With scalar-relativistic PBE0, we obtain for an isolated pair of neutral P and Sb atoms (lowest electronic state found, relative to the separate atoms) (remark: not checked against measurements) an interatomic potential energy U(r) at r = 2.2 Å of -3.423 eV.
Calculations on the reaction SiN(CH3)2* + H* → HN(CH3)2* + Si* on Si-terminated C54-TiSi2(111) with harmonic transition-state theory on RPBE//rev-vdW-DF2 (remark: the surface itself rearranges; the saddle is only one stage's, and another may be higher; DFT didn't follow the whole path) yield a base-10 logarithm of the per-site reverse rate constant in s⁻¹ at 300 °C and unit coverages of 3.9.
Calculations on gaseous BMe2(O2CH) (name: (formato)dimethylborane) with ωB97X-D3(BJ) yield a distance from the boron centre to a ligand carbon atom of 1.578 Å, a distance from the boron centre to a ligand oxygen atom of 1.644 Å, a C–B–C interatomic angle of 123 deg, a C–B–O angle of 112 deg and an O–B–O interatomic angle of 79 deg.
With ωB97M-V//ωB97X-D3(BJ), we obtain for the gas-phase dissociation Mo(cod)(CO)2 → Mo(CO)2 + cod (cod: 1,5-cyclooctadiene) (remark: not checked against measurements; a ground state's spin is unsure) a bond dissociation energy (BDE) at 0 K of 2.85 eV.
With DFT (r2SCAN), we obtain for Zr₂Al (I4/mcm) (remark: not checked against measurements) a combined area of the spin-up and spin-down Fermi surfaces of 23.8 Å⁻², a vF (Fermi-surface average) of 3.74 ×10⁵ m/s and a g(EF), electronic density of states per atom at the Fermi level of 0.918 states/(eV atom).
Calculations on the aqueous reaction H2O + H10O7Si5 (SMILES O[Si]1(O)O[SiH2]O[SiH2]O[SiH2]O[SiH2]O1) → Si(OH)3(OSiH2OSiH2OSiH2OSiH2OH) (undissociated molecules at 1 mol/L in pure water, no explicit solvent) with PBE0-D3(BJ)/SMD//B3LYP-D4 (remark: checked against only a few measurements) yield a Gibbs free energy of reaction at 25 °C of 22.2 kJ/mol.
Calculations on gaseous Al(C2H5)3 (N₂ bath gas at 100 Pa, reactant at 10 Pa) with unimolecular rate theory on r²SCAN-D4//PBE0-D3(BJ) (remark: the same calculation in ωB97M-V missed its lab check on main-group rates) yield a log10 of the total rate of unimolecular breakdown in one step, in s⁻¹, at 100 °C of -2.9, a log10 of the total rate of unimolecular breakdown in one step, in s⁻¹, at 200 °C of 0.5, a log10 of the total rate of unimolecular breakdown in one step, in s⁻¹, at 300 °C of 2.6, a log10 of the total rate of unimolecular breakdown in one step, in s⁻¹, at 400 °C of 4.2 and a temperature at which the overall one-step unimolecular dissociation rate reaches 0.01 s⁻¹ of 120 °C.
With transition-state theory on rev-vdW-DF2//r²SCAN+rVV10, we obtain for the etch step *HfCl2 + HCl(g) → *HfCl2-Cl + H (on 1 O) (HCl splitting its H-Cl bond) on chlorinated monoclinic HfO₂(1̄11), with 2.3 terminal Cl and 6.9 bridging Cl per nm² (at a site where one Hf atom starts bonded to O at 1.98, O at 2.03, O at 2.06, O at 2.17, O at 2.31, Cl at 2.42, Cl at 2.73 Å, 1.31 nm² cell) (remark: not checked against measurements; includes the strain of a crowded layer) a log10 of the reaction rate per free site (s⁻¹) from the gas at 1 Torr and 25 °C of -30.8, a log10 of the reaction rate per free site (s⁻¹) from the gas at 1 Torr and 250 °C of -16.7, a log10 of the reaction rate per free site (s⁻¹) from the gas at 1 Torr and 600 °C of -9.1, a log10 of the unimolecular rate constant in s⁻¹ at 25 °C, adsorbed state to transition state of -25.3 and a log10 of the unimolecular rate constant in s⁻¹ at 250 °C, adsorbed state to transition state of -9.7.
Calculations on thermal ALD of Ir on Ir(211) using Ir(CH₂CHCH₂)(CO)₃ and CH₃OH (doses: 10 Pa for 2 s then 100 Pa for 10 s, with 5 s purges) with a mean-field microkinetic model on r²SCAN+rVV10//rev-vdW-DF2 (worse than guessing on published processes) (remark: this model missed its lab check; every site acts as a step edge in the model; the precursor already loosens a ligand as it lands; the model has no sink for the precursor's carbon, so any that stays limits growth; unlimited, CVD-like growth from an endless supply of gas, with solid C favoured) yield a net Ir GPC at 300 °C of 180 atoms/nm² and a net Ir GPC at 400 °C of 360 atoms/nm².
Calculations on the gas-phase ligand-exchange reaction WO₂Cl₂ + AlH₃ → WH(O)₂Cl + AlH₂Cl with ωB97X-D3(BJ) yield an entropy of reaction at 298 K and 1 bar of 22.9 J/(mol K) and a zero-point energy correction to the reaction enthalpy of 5.0 kJ/mol.
With ωB97M-V without VV10//ωB97X-D3(BJ), we obtain for gaseous IrH(CO)3 (name: tricarbonylhydridoiridium) (remark: not checked against measurements) a static electronic polarizability (αxx + αyy + αzz)/3 of 12.8 Å^3.
With r²SCAN with semicore states, we obtain for an In atom (bonded to 6 O at 2.10 to 2.30 Å) in amorphous In-Ga-Zn-O (In:Ga:Zn = 3:2:1) (undefected host, quenched structure no. 2) (remark: such values missed their lab check, which had only other elements; a learned potential made the glass) a ¹¹⁵In quadrupolar coupling constant C_Q of 276 MHz.
With optB88-vdW//rev-vdW-DF2, we obtain for CH₂CC adsorbed on the Cu (111) facet (remark: the same calculation in rev-vdW-DF2 missed its lab check) a formation energy relative to CH₄(g) and H₂(g) of 5.03 eV.
Calculations on an O atom (bonded to 2 In and 2 Zn; 3.92 Å from the defect) at interstitial H (charge +1; as a hydroxyl; nearest metals In at 2.5 Å, In at 2.6 Å, In at 2.9 Å, In at 3.2 Å and Zn at 3.2 Å) in indium zinc oxide (amorphous, 1 In per 1 Zn) with HSE06 on r²SCAN geometries (remark: such values missed their lab check; a learned potential made the glass; includes a lasting rearrangement of the glass) yield a ¹⁷O NMR quadrupolar coupling parameter C_Q of 1.79 MHz.
With PBE0-D3(BJ)/SMD//B3LYP-D4, we obtain for the aqueous-phase F⁻ attack that cleaves the Si–N bond of the SiN_x model cluster SiF₃-NH₂ (3 extra explicit H2O, [etchant] = 1 M, associative pathway) (remark: this method missed its lab check) a relative free energy of the product complex (PC) at 25 °C, with the sum of the isolated reactants set to zero of -48.4 kJ/mol.
Calculations on an inhibitor layer of chlorotrimethylsilane (bound by SiMe3Cl + H* → SiC3H9* + HCl) on amorphous Si₃N₄, surface groups: 4.3 NH₂/nm² + 4.3 NH/nm² (1.16 nm² surface unit cell) with r²SCAN+rVV10 (remark: this method missed its lab check on layers' densities and losses; one patch of a glass that a learned potential made; the full layer is unfavourable at 200 °C and 100 Pa; the slab has a lower form; this layer may not form) yield a saturation packing density, limited by available sites or by a loss of over 0.5 eV in energy gain relative to the first molecule of 2.6 molecules per nm².
With PBEsol + transition-state theory with r²SCAN vibrations, we obtain for Zr₄Al₃ (P6/mmm) (Zr excess of 0.2 at.%) (remark: the same calculation in r2SCAN missed its lab check on diffusion in compounds; leaves out a mechanism that could be faster; a lower path may exist) a local Arrhenius slope −kB ∂ln D/∂(1/T) at 300 °C for net-transport, non-tracer D of whole formula units within the basal plane of 2.34 eV, a base-10 logarithm of the in-plane (basal) formula-unit diffusion coefficient for net, non-tracer transport, in cm²/s, at 100 °C of -37.4, a base-10 logarithm of the in-plane (basal) formula-unit diffusion coefficient for net, non-tracer transport, in cm²/s, at 300 °C of -26.4 and a base-10 logarithm of the in-plane (basal) formula-unit diffusion coefficient for net, non-tracer transport, in cm²/s, at 400 °C of -23.3.
Calculations on MoO2Cl2 adsorbed on a full inhibitor layer of chlorotrimethylsilane (bound by SiMe3Cl → SiC3H9* + Cl*; 2.0 per nm²) on bare molybdenum(110) (1.54 nm² surface unit cell) with rev-vdW-DF2//r²SCAN+rVV10 (remark: not checked against measurements; the inhibitors move aside, over an unknown barrier) yield a molecular ΔE_ads (negative for binding) of -3.67 eV.
Calculations on an O atom (bonded to 2 In and 1 Zn; 3.03 Å from the defect) at an O vacancy holding one H (charge +1; as H on metal; the missing O was bonded to 1 In, 1 Ga and 1 Zn; nearest metals In at 1.8 Å, Zn at 2.5 Å, Ga at 2.6 Å, In at 3.2 Å and Zn at 3.4 Å) in amorphous In-Ga-Zn-O (In:Ga:Zn = 1:1:4) with DFT (r2SCAN) (remark: such values missed their lab check; a learned potential made the glass) yield a ¹⁷O NMR quadrupolar coupling parameter C_Q of 4.08 MHz and a quadrupole asymmetry parameter η of 0.37.
With DD-PBE0, we obtain for fluorine substituting for oxygen in amorphous gallium zinc oxide with Ga:Zn = 5:1 (for EF at the conduction band minimum and ½F₂ and ½O₂ reservoirs, at the oxygen site formerly bound to gallium at 1.87, 1.93 and 1.95 Å) (remark: a learned potential made the glass; not checked against measurements; one site in one model; includes a lasting rearrangement of the glass) a formation energy in charge state +1 of 0.51 eV.
With rev-vdW-DF2//r²SCAN+rVV10, we obtain for the reaction [CH2O]* + Mo(NtBu)2(NMe2)2 → NMe2* + [CH2O]Mo(NtBu)2(NMe2)* (Mo(NtBu)2(NMe2)2 = bis(tert-butylimido)bis(dimethylamido)molybdenum) at a full inhibitor layer of trimethoxy(propyl)silane (bound by Si(nPr)(OMe)3 → SiC5H13O2* + CH2O* + ½ H2; 2.0 per nm²), less one molecule per cell, on bare tungsten(110) (1.48 nm² surface unit cell) (remark: not checked against measurements; an unconfirmed saddle; the reference layer relaxed to a lower form) a ΔE‡ relative to the separated reactants of -0.28 eV and an Ea from the adsorbed state of 1.07 eV.
Calculations on a Ga atom (bonded to 4 O at 1.81 to 1.89 Å) (the higher in coupling of 2 such) in gallium zinc oxide (amorphous, 1 Ga per 2 Zn) (undefected host, quenched structure no. 1) with DFT (r2SCAN) (remark: such values missed their lab check; a learned potential made the glass) yield a ⁷¹Ga C_Q of 11.4 MHz and a quadrupole asymmetry parameter η of 0.74.
With ωB97X-D3(BJ), we obtain for gaseous ZnEt(NEt2) (name: (diethylamido)(ethyl)zinc) a Hirshfeld charge on Zn of 0.47 e, an ethyl group Hirshfeld charge q(Et) of -0.22 e and a q_Hirshfeld(NEt2) of -0.25 e.
Calculations on a surface Al atom (bonded to 5 O; 1.5 Å below the adsorbate-free surface's top heavy atom; one of 2 alike) beside the adsorbed product of the step HfCl3* → HfCl2* + Cl* (earlier: HfCl4 dissociates at its bond to Cl) on bare α-Al2O3(0001) (coverage 0.73 per nm²) with HSE06 ΔSCF on r²SCAN+rVV10 geometries (remark: its lab check passed, but had no case like this; its calibration, in a metal, may not carry over; the product may have lower forms) yield an Al 2p3/2 core-level binding energy (CLBE, from the surface's pre-adsorption vacuum level, aligned to one measured peak) of 78.80 eV.